Calculated properties

According to DFT-r2SCAN, MgHfO3 [R3c] (remark: signs depend on the cell's orientation) has a r33^el of 1.57 pm/V, a r22^el of -0.42 pm/V, a r51^el of -0.18 pm/V and a r13^el of -0.18 pm/V. At the DFT-r2SCAN level, NiPdAs [P-62m] shows a Tc using a Morel–Anderson pseudopotential μ* of 0.10 of 1.4 K and a Tc using a Morel–Anderson pseudopotential μ* of 0.16 of 0.44 K.